formula	space group	case	theory	remark	isotropic ⁷³Ge hyperfine constant [MHz]	anisotropic ⁷³Ge hyperfine coupling constant b (A∥ = a + 2b) [MHz]
diamond-cubic Ge	Fd-3m, cubic	interstitial zinc, at the measured lattice, charge +1, spin 1/2, about Td symmetry, nucleus: Ge with 4 Ge at 2.44 to 2.45 Å, 4.71 Å from the atom with the most spin, mean of 12 alike	DD-PBE0 on HSE06 geometries	probably depends on the cell's size; the isotropic part lacks core polarization	-3.18	-0.36